bixbyite In2O3 in Ia-3, defect pair of Hf replacing In and a missing In atom (Hf_{In}–v_{In}), charge -1, spin 1/2, on the In site with 6 O at a mean 2.18 Å and the In site with 6 O at a mean 2.19 Å, about C1 symmetry, nucleus: In with 6 O at 2.10 to 2.27 Å, 2.22 Å from the atom with the most spin
functional: PBEsol on HSE06 geometries
remark: this charge is never the stable one; the sign means little, as η is near 1
e²Qq/h of ¹¹⁵In: 154 MHz